Computed values

At the MACE-MPA-0 (machine-learned potential) level, a neutral Sc vacancy in ScPdNi4 (F-43m) (24-atom cell, from the pure elements) shows a defect formation enthalpy ΔH_f of 4.59 eV.
At the SevenNet-l3i5 (machine-learned potential) level, a neutral V_Sn center in tetragonal Tl₂MnSnTe₄ (I4̄2m) (32-atom cell, chemical potentials of the pure elements) (remark: not the ground state) shows a defect formation enthalpy ΔH_f of 1.94 eV.